DFT results

Compound  System  Method  Remark  TS energy relative to separated reactants [eV]  Activation energy from the adsorbed state [eV]
amorphous HfO$_{2}$ with 6.7 OH/nm²  reaction O-[C3H7Cl2Si]* + Hf(NMe2)4 → O-Hf(NMe2)3* + [C3H7Cl2Si]NMe2* (Hf(NMe2)4 = tetrakis(dimethylamido)hafnium) at a full inhibitor layer of trichloro(propyl)silane (bound by Si(nPr)Cl3 + H* → SiC3H7Cl2* + HCl; 2.5 per nm²), 1.19 nm² surface unit cell  HSE06-D3(BJ)//r2SCAN+rVV10  not checked against measurements; one patch of a glass that a learned potential made  1.95  2.89